{"formula": "ZrTi4S10", "sg": "#164", "xc": "rVV10", "formation energy per atom [eV atom⁻¹]": -1.48}
{"formula": "TbYIn2Al4", "sg": "P4/mmm", "xc": "DFT-PBEsol", "bulk modulus B [GPa]": 74}
{"formula": "YNb2Ru3", "sg": "#123", "xc": "MACE-MPA-0 (machine-learned potential)", "isotropic shear modulus μ (Hill approximation) [GPa]": 52.18, "Young's modulus (Voigt–Reuss–Hill average) [GPa]": 140.8, "C11 [GPa]": 244.5, "C12 [GPa]": 120.6, "C13 [GPa]": 114.0, "C33 [GPa]": 218.2}
{"formula": "Cs2HfO3", "sg": "#63", "xc": "MACE-MPA-0 (machine-learned potential)", "atomic volume [Å3/atom]": 22.3}